First-principles data

r2SCAN with the coupling to phonons gives SrRh2B2 (Fddd) (spin-orbit: if heavy) a r2SCAN electronic specific heat coefficient γ, including any spin-orbit correction of 2.35 mJ/(mol K²).

Eliashberg theory (on r2SCAN's linear response, with PBEsol's spin-orbit correction) gives Ta3Nb3Sn2 (Pmm2) a r2SCAN electronic specific heat coefficient γ, including any spin-orbit correction of 53.88 mJ/(mol K²), a superconducting transition temperature from anisotropic Eliashberg theory in r2SCAN, including any correction for spin-orbit coupling of 16.0 K, an electron-phonon interaction constant λ of 1.50, a T_c from the isotropic Eliashberg equations using r2SCAN with any SOC correction applied of 15.1 K, a superconducting gap variation across the Fermi surface (r2SCAN, SOC-corrected where applicable) of 39 % and a clean-limit London penetration depth (r2SCAN, with any spin-orbit correction) of 97 nm.

r2SCAN with the coupling to phonons predicts that ScRh3Ga2 (Cmmm) has a r2SCAN electronic specific heat coefficient γ, including any spin-orbit correction of 5.93 mJ/(mol K²).

r2SCAN with the coupling to phonons gives YCBr (C2/m) (spin-orbit: if heavy) a r2SCAN electronic specific heat coefficient γ, including any spin-orbit correction of 2.97 mJ/(mol K²).

r2SCAN with the coupling to phonons predicts that NiSi4P3 (R3m) (spin-orbit: if heavy) has a r2SCAN electronic specific heat coefficient γ, including any spin-orbit correction of 4.23 mJ/(mol K²).

r2SCAN with the coupling to phonons predicts that Be3Al5B4 (P-43m) (spin-orbit: if heavy) has a r2SCAN electronic specific heat coefficient γ, including any spin-orbit correction of 6.24 mJ/(mol K²).

r2SCAN with the coupling to phonons predicts that Cu3AgBe2 (Imm2) (spin-orbit: if heavy) has a r2SCAN electronic specific heat coefficient γ, including any spin-orbit correction of 5.59 mJ/(mol K²).

r2SCAN with the coupling to phonons gives TiMo2C2 (Cmcm) a r2SCAN electronic specific heat coefficient γ, including any spin-orbit correction of 11.67 mJ/(mol K²).

r2SCAN with the coupling to phonons gives LiPdH (P4/mmm) a r2SCAN electronic specific heat coefficient γ, including any spin-orbit correction of 1.38 mJ/(mol K²).

r2SCAN with the coupling to phonons predicts that TiVTc4 (P4/mmm) (spin-orbit: if heavy) has a r2SCAN electronic specific heat coefficient γ, including any spin-orbit correction of 13.77 mJ/(mol K²).

r2SCAN with the coupling to phonons gives ScB (R-3m) (spin-orbit: if heavy) a r2SCAN electronic specific heat coefficient γ, including any spin-orbit correction of 2.97 mJ/(mol K²).

r2SCAN with the coupling to phonons gives Sc2B2C (R-3m) (spin-orbit: if heavy) a r2SCAN electronic specific heat coefficient γ, including any spin-orbit correction of 3.20 mJ/(mol K²).

r2SCAN with the coupling to phonons gives Sc2TiN3 (P-3m1) (spin-orbit: if heavy) a r2SCAN electronic specific heat coefficient γ, including any spin-orbit correction of 4.16 mJ/(mol K²).

r2SCAN with the coupling to phonons predicts that MgAl7 (Fm-3m) (spin-orbit: if heavy) has a r2SCAN electronic specific heat coefficient γ, including any spin-orbit correction of 8.41 mJ/(mol K²).

r2SCAN with the coupling to phonons predicts that Ti2V3C5 (R-3m) has a r2SCAN electronic specific heat coefficient γ, including any spin-orbit correction of 15.18 mJ/(mol K²).

r2SCAN with the coupling to phonons gives PdBe2 (R-3m) (spin-orbit: if heavy) a r2SCAN electronic specific heat coefficient γ, including any spin-orbit correction of 3.00 mJ/(mol K²).

Eliashberg theory (on r2SCAN's linear response, with PBEsol's spin-orbit correction) predicts that 1T-SiTe2 has a r2SCAN electronic specific heat coefficient γ, including any spin-orbit correction of 6.17 mJ/(mol K²), a superconducting transition temperature from anisotropic Eliashberg theory in r2SCAN, including any correction for spin-orbit coupling of 4.3 K, an electron-phonon interaction constant λ of 0.79, a T_c from the isotropic Eliashberg equations using r2SCAN with any SOC correction applied of 3.9 K, a superconducting gap variation across the Fermi surface (r2SCAN, SOC-corrected where applicable) of 26 % and a clean-limit London penetration depth (r2SCAN, with any spin-orbit correction) of 84 nm.

r2SCAN with the coupling to phonons gives ScMo2C2H (P-3m1) (spin-orbit: if heavy) a r2SCAN electronic specific heat coefficient γ, including any spin-orbit correction of 10.34 mJ/(mol K²).

r2SCAN with the coupling to phonons gives MgAgB (P-3m1) (spin-orbit: if heavy) a r2SCAN electronic specific heat coefficient γ, including any spin-orbit correction of 2.11 mJ/(mol K²).

r2SCAN with the coupling to phonons gives Y3InN3 (P4/mmm) (spin-orbit: if heavy) a r2SCAN electronic specific heat coefficient γ, including any spin-orbit correction of 4.53 mJ/(mol K²).

r2SCAN with the coupling to phonons predicts that TiNb2Se (P4/nmm) (spin-orbit: if heavy) has a r2SCAN electronic specific heat coefficient γ, including any spin-orbit correction of 11.46 mJ/(mol K²).

r2SCAN with the coupling to phonons predicts that Ti2InO (P6_3/mmc) (spin-orbit: if heavy) has a r2SCAN electronic specific heat coefficient γ, including any spin-orbit correction of 13.92 mJ/(mol K²).

r2SCAN with the coupling to phonons predicts that ScCoB4 (Cmmm) (spin-orbit: if heavy) has a r2SCAN electronic specific heat coefficient γ, including any spin-orbit correction of 4.81 mJ/(mol K²).

Eliashberg theory (on r2SCAN's linear response, with PBEsol's spin-orbit correction) predicts that Ti3TaIn2 (P4/mmm) has a r2SCAN electronic specific heat coefficient γ, including any spin-orbit correction of 6.68 mJ/(mol K²), a superconducting transition temperature from anisotropic Eliashberg theory in r2SCAN, including any correction for spin-orbit coupling of 0.0 K, an electron-phonon interaction constant λ of 0.24, a T_c (isotropic Migdal–Eliashberg) of 0.0 K, a λ_ep⟨(ħω)²⟩ in r²SCAN, including any correction for spin–orbit coupling of 85 meV² and a r2SCAN logarithmically averaged phonon energy ħω_log, with the spin-orbit coupling correction if any of 13.9 meV.